First-principles data

Compound; Symmetry; System; Method; E_vac − E_VBM [eV]
InCu₃O₂; R3̄m, rhombohedral; (0001) facet, thickness t = 13.1 Å; RPBE; 4.18
GaAlPSb; R3m; (11-20) surface, 8.3 Å film; LDA; 5.23
Cs₂HfS₃; P2₁/m, monoclinic; (010) facet, thickness t = 7.7 Å; GGA-PBEsol; 4.37
InBP₂; R3m, rhombohedral; (112̄0) facet, thickness t = 5.4 Å; GGA-PBE; 4.26
PbSnSe₂; P4/nmm, tetragonal; (100) facet, thickness t = 4.3 Å; LDA; 4.99
CsCl-type CsH; Pm-3m; (110) surface, 5.4 Å film; GGA-PBE; 2.86
CdZnSe₂; R3m, rhombohedral; (112̄0) facet, thickness t = 8.3 Å; PBEsol+D3(BJ); 5.76
CdZnTe₂; -; thin film exposing the (110) face, ca. 9 Å thick; HSE06@PBE; 5.68